First-principles data

- monolayer of MoSe$_2$ atop a polar In$_2$S$_3$ monolayer isostructural with α-In$_2$Se$_3$, 2×2 on √3×√3 cells, rotated by 30°, the polar layer strained to fit, as the polar layer's dipole switches from away from MoSe2 to toward it: r²SCAN+rVV10 (remark: not checked against measurements; rough, as the gap is nearly or fully closed) change in electrostatic potential difference (top vacuum minus bottom vacuum) 3.150 V
- heterobilayer with GaS on top of polar CuGaP$_2$Se$_6$, √3×√3 on 1×1 cells, rotated by 30°, the polar layer strained to fit, as the polar layer's dipole switches from away from GaS to toward it: rev-vdW-DF2 (remark: not checked against measurements) change in electrostatic potential difference (top vacuum minus bottom vacuum) 0.565 V, change in the average electrostatic potential at the GaS atoms relative to that at the polar-layer atoms 0.253 V